DFT results

Formula; System; Functional; Ge-O Wiberg bond order (bond to the leaving group); Intrinsic atomic orbital charge on the central Ge [e]; Intrinsic atomic orbital charge on the leaving O [e]
first intermediate in the aqueous cleavage of the Ge-O bond of Ge(OH)F2-OSiH3 (a cluster model of SiGe's oxide) by H2O2 (keeping its O-O bond); "3 further explicit waters, etchant at 1 mol/L, associative path; at this point: adduct"; ωB97M-V/SMD//B3LYP-D4; 0.70; 1.84; -0.96